Simulation summary

Calculations on the reaction MoH2(EtCp)2(g) + 7 HCHO(g) → Mo(s) + 7 C2H2(g) + 7 CO(g) + 10 H2(g) with ωB97M-V with measured sublimation enthalpies (remark: this method missed its lab check) yield a reaction enthalpy at 298 K of 15.56 eV.